First-principles data

## nickel diantimonide (space group Pa-3, no. 205), (001) surface, 6.2 Å thick
DFT-PBEsol results
work function Φ: 4.39 eV

## ZrFeSb (zirconium iron antimonide) (space group P63mc, no. 186), (10-10) surface, 11.2 Å thick
r2SCAN+rVV10 results
work function Φ: 4.27 eV

## Ti-Ni-Cu compound TiNi5Cu2 (space group I4/mmm, no. 139), (100) surface, 9.0 Å thick
DFT-r2SCAN results
work function Φ: 4.63 eV

## Ti-Ni compound Ti3Ni2 (space group P4/mmm, no. 123), (110) surface, 8.4 Å thick
r2SCAN+rVV10 results
work function Φ: 4.02 eV

## WB, (100) film, about 10 Å thick, with V for the outermost W
DFT-r2SCAN results
remark: doubtful
work function Φ: 3.96 eV

## CeAgAs2 (cerium silver arsenide) (space group P4/nmm, no. 129), (100) surface, 6.1 Å thick
DFT (LDA) results
work function Φ: 4.15 eV

## Ag-In compound Ag3In (space group I4/mmm, no. 139), (100) surface, 4.2 Å thick
v2-sregTM results
work function Φ: 4.27 eV

## ScCoGe (scandium cobalt germanide) (space group P-62m, no. 189), (10-10) surface, 5.5 Å thick
HSE12s results
remark: doubtful: the cells may be in different spin or electronic states, so their differences needn't come from the stated change
work function Φ: 3.70 eV

## YNbN2 (yttrium niobium nitride) (space group Pnma, no. 62), (010) surface, 6.5 Å thick
DFT-PBEsol results
work function Φ: 3.32 eV

## HfTiTe4 (space group P2/m), sheet, 3 layers
TASK results
work function Φ: 4.70 eV

## CaPd4In2, (100) film, about 12 Å thick (on the ordered crystal's own axes), with Mg for the outermost Ca
DFT-PBEsol results
work function Φ: 4.27 eV

## MnCo2 (space group Cmcm), (010) surface, 19.0 Å film
mBEEF results
remark: doubtful
work function Φ: 4.54 eV